DFT results

Task: estimate the r2SCAN+D3(BJ) result for a 2D form of MoZrPdSe$_6$ [Cm, No. 8] (1 monolayer).
Answer: cleaving energy 0.47 J/m²

Task: estimate the PET-OMat-S+D3(BJ) (machine-learned potential) result for a sheet of Bi4Sb2S2Te7 [P1] (2 layers).
Answer: cleaving energy 0.39 J/m²

Task: estimate the rVV10 result for a 2D form of SbSe$_2$ [C2/m, No. 12] (layer count 4).
Answer: cleaving energy 0.51 J/m²

Q: What does rVV10 give for a sheet of PtS2Cl2 [C2/m] (4 layers)?
A: The cleaving energy is 0.37 J/m².